Formula  Case  Theory  Remark  Thermochemical threshold at 0 K [eV]
gas-phase dissociative ionization e⁻ + SbCl2(NHtBu) → SbCl(NHtBu)⁺ + Cl + 2 e⁻  -  B2GP-PLYP-D3(BJ)//ωB97X-D3(BJ)  not checked against measurements  10.14
gas-phase ion-pair formation e⁻ + VPhCl3 → VPhCl2⁺ (rearranged) + Cl⁻ + e⁻  -  ωB97M-V//ωB97X-D3(BJ)  not checked against measurements  7.74
gas-phase ion-pair formation e⁻ + SnCl2(OMe2) → SnCl(OMe2)⁺ + Cl⁻ + e⁻  -  CCSD(T)//ωB97X-D3(BJ)  not checked against measurements  6.63
gas-phase dissociative electron attachment e⁻ + Zr(NMe2)3(OSiH3) → Zr(NMe2)2(OSiH3)⁻ + NMe2  -  B2GP-PLYP-D3(BJ)//ωB97X-D3(BJ)  not checked against measurements  3.51
gas-phase dissociative electron attachment e⁻ + NbPhF4 → NbF4⁻ + Ph  -  PBE0-D3(BJ)//ωB97X-D3(BJ)  not checked against measurements  1.38
the gas-phase dissociative ionization e⁻ + LaCp2Br → LaCp2 + Br⁺ + 2 e⁻  -  r²SCAN-D4//ωB97X-D3(BJ)  not checked against measurements  16.52
reaction TaCl2Br3(g) + e⁻ → TaClBr3⁻(g) + Cl(g)  -  CCSD(T)//ωB97X-D3(BJ)  not checked against measurements  1.46
the gas-phase dissociative ionization e⁻ + As(NHMe)3 → As(NHMe)2⁺ + NHMe + 2 e⁻  -  PBE0-D3(BJ)//ωB97X-D3(BJ)  not checked against measurements  8.54
gas-phase ion-pair formation e⁻ + NiH(iPr-amd) → Ni(iPr-amd)⁺ + H⁻ + e⁻  iPr-amd: N,N'-diisopropylacetamidinato  PBE0-D3(BJ)//ωB97X-D3(BJ)  not checked against measurements  8.10
gas-phase dissociative electron attachment e⁻ + Si(GeH3)(NMe2)3 → Si(GeH3)(NMe2)2 + NMe2⁻  -  r²SCAN-D4//ωB97X-D3(BJ)  not checked against measurements  3.19
gas-phase electron-impact dissociative ionization of MoCl5·THF to neutral MoCl5 + THF⁺, with 2 electrons outgoing  thf: tetrahydrofuran  B2GP-PLYP-D3(BJ)//ωB97X-D3(BJ)  not checked against measurements  10.30
gas-phase dissociative electron attachment e⁻ + CoEt(CO)4 → Co(CO)4 + C2H5⁻  -  B2GP-PLYP-D3(BJ)//ωB97X-D3(BJ)  not checked against measurements; the double hybrid and the other functionals disagree; spin-contaminated  3.22